Computed values

a-InGaZnO4 (cooling rate 270 K/ps), O atom (bonded to 1 In, 1 Ga and 2 Zn at 1.87 to 2.19 Å), defect-free, quenched sample 3 by HSE06 on r²SCAN geometries (remark: such values missed their lab check; a learned potential made the glass) → ¹⁷O quadrupole coupling C_Q (eQV_zz/h) -2.14 MHz